Computed values

tetragonal ordered In0.5Al0.5Pb (space group #123) | WC | DOS within ~0.2 eV of EF 0.455 states/eV per atom | average vF 10.00 10⁵ m/s
orthorhombic NbPSe (space group #71) | r²SCAN (remark: without LO-TO splitting) | highest phonon wavenumber at q = 0 (without LO–TO splitting) 367 cm⁻¹
cubic VTi3 (space group #225) | LDA | calculated band gap Eg 0.00 eV
rhombohedral Ba3SeO6 (space group #148) | MACE-MPA-0+D3(BJ) (machine-learned potential) | bulk modulus 95 GPa
Ba2In (space group I4/mcm) | GGA-PBEsol | lowest optical-branch frequency at the BZ center (negative for an imaginary mode) -48.97 cm⁻¹
Mg2Zn2Se3Te (space group Pm) | r²SCAN | V/N 26.0 A^3/atom
monoclinic La3Y2LuSb3Bi3 (space group #8) | MACE-MPA-0 (machine-learned potential) (remark: without LO-TO splitting) | highest phonon wavenumber at q = 0 (without LO–TO splitting) 152 cm⁻¹
trigonal ordered LiBa0.5Ca0.5As (space group #164), fixed Li2BaCaP2 cell | r²SCAN | calculated band gap Eg 0.94 eV
CdI2-type SiS2, under biaxial strain of -1.5% in the (0001) plane | LDA | E_strained − E_unstrained 6.502 meV/atom | mean in-plane normal stress in the tension-positive convention -4.089 GPa
tetragonal SrZrCo2 (space group #123), fixed CaZrCo2 cell | HSE12s | calculated band gap Eg 0.00 eV
Fe2RuZn3 (space group P4/mmm), on the lattice of Fe2RuAl3 | HSEsol (remark: doubtful: it relaxed to a cell whose proportions differ from the given one's by over 8%) | total magnetic moment per atom 1.06 μ_B/atom
tetragonal NbCu3 (space group #123) | LDA+SOC | DOS within ~0.2 eV of EF 0.534 states/eV per atom | average vF 5.185 10⁵ m/s
trigonal Cu2Al3 (space group #164) | r²SCAN | electrical resistivity at 300 K 6.6 uOhm cm
Y2TeSeF2 (space group C2/m), +1% biaxial strain in the (010) plane, other dimensions held | LDA | E_strained − E_unstrained 2.337 meV/atom | mean in-plane normal stress in the tension-positive convention 1.704 GPa
tetragonal Al2CTe (space group #122) | GGA-PBEsol (remark: doubtful) | mean high-frequency relative permittivity 9.579 | lattice thermal conductivity (κxx + κyy + κzz)/3 at 300 K 17.65 W/(m K) | basal-plane (⊥ c) lattice thermal conductivity at T = 300 K 17.79 W/(m K) | phonon thermal conductivity along the c-axis at 300 K 17.38 W/(m K) | lattice thermal conductivity (κxx + κyy + κzz)/3 at 300 K with one isotope per element 18.88 W/(m K) | static refractive index n(0) averaged over directions 3.095
Ti2W3 (space group R-3m), +1% biaxial strain in the (0001) plane | LDA | DOS within ~0.2 eV of EF 1.136 states/eV per atom | E_strained − E_unstrained 2.748 meV/atom | mean in-plane normal stress in the tension-positive convention 3.116 GPa